{"formula": "AlIn2As3", "sg": "Cmc21", "xc": "TASK", "hole mass (harmonic mean over directions) [m_e]": 0.232}
{"formula": "ε-InSe", "case": "two-dimensional (2D) nanosheet, 1 ML", "xc": "rev-vdW-DF2", "hole mass (harmonic mean over directions) [m_e]": 3.782}
{"formula": "InSbS3", "sg": "C2/m", "case": "sheet, 2 layers", "xc": "r2SCAN+D3(BJ)", "hole mass (harmonic mean over directions) [m_e]": 0.757}
{"formula": "Rb3TlLa2In2O8", "sg": "C2/m, monoclinic", "xc": "GGA-PBEsol", "hole mass (harmonic mean over directions) [m_e]": 0.875}
{"formula": "Sn2BiSbSe6", "sg": "R3", "xc": "EV93", "remark": "doubtful: the gap is so narrow that the bands may be inverted", "hole mass (harmonic mean over directions) [m_e]": 0.242}
{"formula": "GaAlPSb", "sg": "Cm, monoclinic", "xc": "r2SCAN meta-GGA", "hole mass (harmonic mean over directions) [m_e]": 0.256}
{"formula": "Hf2N2Se", "sg": "Immm, orthorhombic", "xc": "DFT-LDA", "hole mass (harmonic mean over directions) [m_e]": 0.277}
{"formula": "InAl4PSb4", "sg": "I-4, tetragonal", "xc": "r2SCAN meta-GGA", "hole mass (harmonic mean over directions) [m_e]": 0.237}
{"formula": "TiP2O6F2", "sg": "P-3m1", "case": "sheet, 1 layer", "xc": "mTASK", "hole mass (harmonic mean over directions) [m_e]": 1.293}
{"formula": "Cs2LiSb", "sg": "Cmcm, orthorhombic", "xc": "rev-vdW-DF2", "remark": "doubtful", "hole mass (harmonic mean over directions) [m_e]": 1.560}
{"formula": "TiSiC2", "sg": "P-4m2, tetragonal", "xc": "MS-PBEl", "hole mass (harmonic mean over directions) [m_e]": 0.770}
{"formula": "Sn3SiGe2N8", "sg": "Cm", "xc": "HSE06 hybrid DFT", "hole mass (harmonic mean over directions) [m_e]": 0.753, "shear modulus (Hill average) [GPa]": 135.8, "Young's modulus (Hill average) [GPa]": 339.3, "energy of mixing from Sn3Ge3N8 and Sn3Si3N8 in the Imm2 structure [meV/atom]": -9.213, "Poisson's ratio (Hill average)": 0.250, "Vickers hardness (empirical estimate) [GPa]": 20.50}
{"formula": "Cd2Zn2S3Se", "sg": "Cm, monoclinic", "xc": "GGA-PBEsol", "hole mass (harmonic mean over directions) [m_e]": 0.325, "shear modulus (Hill average) [GPa]": 22.82, "Young's modulus (Hill average) [GPa]": 61.34, "highest zone-centre vibration of the computed cell [cm⁻¹]": 310.1, "Poisson's ratio (Hill average)": 0.344, "longitudinal speed of sound in a polycrystal [km/s]": 4.442}
{"formula": "KPb2C2O6F", "sg": "P63/mmc", "xc": "r2SCAN+rVV10", "hole mass (harmonic mean over directions) [m_e]": 0.882}
{"formula": "AgCdHgAlS4", "sg": "Ama2, orthorhombic", "xc": "r2SCAN meta-GGA", "hole mass (harmonic mean over directions) [m_e]": 0.443, "energy of mixing from AgCd2AlS4 and AgHg2AlS4 in the Ama2 structure [meV/atom]": -3.592}
{"formula": "LuHOSe", "sg": "P21/m", "xc": "TASK", "remark": "doubtful", "hole mass (harmonic mean over directions) [m_e]": 0.795}